rev-vdW-DF2 predicts that a bilayer of H-MoSeTe (Te-Mo-Se from the bottom) on H-MoSeTe (Se-Mo-Te from the bottom) in AbA BaB stacking (sites lettered from the bottom, anions in capitals) (remark: not checked against measurements) has an interlayer shear phonon frequency with the layers treated as rigid of 19.6 cm-1 and a rigid-layer compressional mode frequency of 27.9 cm-1.